DFT results

[scalar-relativistic r2SCAN] isolated neutral Al–Cs atom pair, lowest electronic state found, spin-unrestricted: net number of unpaired electrons at 1.2 Å = 2, net number of unpaired electrons at 1.3 Å = 2, net number of unpaired electrons at 1.4 Å = 2, net number of unpaired electrons at 1.5 Å = 2, net number of unpaired electrons at 1.6 Å = 2, net number of unpaired electrons at 1.8 Å = 2
[r2SCAN+rVV10 on rescaled rev-vdW-DF2 geometries] single C-for-Si substitution 0.3 Å under the mixed Ni–Si termination of NiSi(111), axes b < a < c (remark: the same calculation in rev-vdW-DF2 missed its lab check on pure metals): substitution energy of C for Si (C referenced to gas-phase CH₄ minus 2 H₂, Si to solid Si) = 3.81 eV, segregation energy relative to the equivalent site 4.9 Å below the surface (negative if this site is favored) = -0.70 eV
[binary-encounter-Bethe (BEB) theory on Hartree-Fock orbitals with an ωB97M-V threshold] gaseous Ge(OEt)4, name: tetraethoxygermane (remark: not checked against measurements): electron-impact ionization rate constant (Maxwellian EEDF, T_e = 2 eV) = 4.1e-16 m³/s, electron-impact ionization rate constant (Maxwellian EEDF, T_e = 3 eV) = 3.9e-15 m³/s, electron-impact ionization rate constant (Maxwellian EEDF, T_e = 5 eV) = 3e-14 m³/s, electron-impact ionization rate constant (Maxwellian EEDF, T_e = 10 eV) = 1.8e-13 m³/s
[optB88-vdW//rev-vdW-DF2] formation of Ru(Me-amd)* and O* from RuO(Me-amd)* on the (0001) surface of ruthenium, Me-amd: N,N'-dimethylacetamidinate (remark: the same calculation in rev-vdW-DF2 missed its lab check): E_a from the adsorbed reactant = 0.55 eV
[LAK on r2SCAN geometries] amorphous phase of In-Ga-Zn-O with 4:2:3 cation stoichiometry, O atom (bonded to 1 In and 1 Ga; to 2 In and 1 Ga without the defect; 2.72 Å from the defect) at interstitial H (charge -1; as H on metal; nearest metals In at 1.7 Å, In at 2.1 Å, Zn at 2.9 Å, Ga at 3.0 Å and In at 3.1 Å) (remark: such values missed their lab check; a learned potential made the glass; usually not the lowest form at this charge): nuclear quadrupole coupling constant C_Q of ¹⁷O = 3.95 MHz
[RPBE-D3//r2SCAN+rVV10] 1,2,4-triazole adsorbed on 4H-SiC(0001), with one OH on each top Si atom, coverage 1.02 per nm², intact (remark: not checked against measurements; an idealized termination): adsorption energy, defined as E(adsorbate/surface) − E(surface) − E(free adsorbate) = -0.47 eV
[transition-state theory on r2SCAN+rVV10] NH₂/NH-terminated β-Si₃N₄(0001) (6.0 NH₂/nm², 6.0 NH/nm²), etch step (*N)2(*NH)GeF + HCl(g) → (*N)2GeClF···*NH2 (HCl adding across the Ge-N back bond (to *NH); Ge in place of the reacting Si atom), 1.50 nm² cell (remark: this method missed its lab check on barriers; a higher saddle may lie on the way): base-10 logarithm of the reaction rate in s⁻¹ per unoccupied site, starting from the gaseous reactant at 1 Torr and 250 °C = 0.6, base-10 logarithm of the reaction rate in s⁻¹ per unoccupied site, starting from the gaseous reactant at 1 Torr and 600 °C = 1.4
[scalar-relativistic CCSD(T)] an isolated pair of neutral Te and Lu atoms, lowest electronic state found, head-on collision, by centre-of-mass energy (remark: not checked against measurements): distance of closest approach at 1000 eV = 0.737 Å
[PBEsol + transition-state theory with r2SCAN vibrations] TiSi2 (Fddd), Si vacancy, with a the shortest axis and c the longest (remark: the same calculation in r2SCAN missed its lab check on diffusion in compounds): base-10 logarithm of the c-axis defect diffusivity in cm²/s at 300 °C = -8.6
[ωB97X-D3(BJ)] gaseous dmamp⁻, singlet, anion of: 1-dimethylamino-2-methyl-2-propoxyl radical: shortest C–H bond = 1.101 Å, longest C–H bond distance = 1.119 Å, shortest C–N bond = 1.444 Å, longest C–N bond distance = 1.465 Å, length of the shortest C-C bond = 1.556 Å, bond length r_max(C–C) = 1.568 Å
[HSE06 on r2SCAN+rVV10 geometries] free-standing brookite TiO₂(100) slab with 6 cation layers, indexed on a 9.2 × 5.4 × 5.1 Å cell, with 1 HF taken up on each face per 28 Å² cell (remark: not checked against measurements; these methods wrongly put other TiO2 phases below rutile): energy with respect to bulk rutile (P42/mnm) and gas-phase HF at 0 K = -5.8 meV per cation, E_bulk(parent crystal) − E_bulk(rutile, P42/mnm) = -41.7 meV per cation
[transition-state theory on HSE06-D3(BJ)//r2SCAN+rVV10] non-crystalline SiO₂ with 4.1 surface OH groups per square nanometer, reaction O-H* + Hf(NMe2)4 → O-Hf(NMe2)3* + HNMe2 (Hf(NMe2)4 = tetrakis(dimethylamido)hafnium) at a full inhibitor layer of (3-aminopropyl)triethoxysilane (bound by APTES + H* → SiC7H18NO2* + C2H6O; 1.4 per nm²), less one molecule per cell,, 1.45 nm² cell, gas at 10 Pa (remark: not checked against measurements; from a constrained structure, not a true saddle; one patch of a glass that a learned potential made; the slab has a lower form; with estimated vibrations): decadic logarithm of the reverse reaction rate constant, k in s⁻¹, at 250 °C = 3.0, log10 of the reaction probability at 250 °C = 0.0